PBE0 predicts that antifluorite Mg2Pb has an energy of formation of -0.17 eV/atom. As measured, it has a formation enthalpy of -52.72 kJ/mol (antifluorite, 300 K).

G0W0@r2SCAN predicts that KAsSe2 (Cc) (on the r2SCAN+rVV10 structure) has a calculated band gap of 2.84 eV.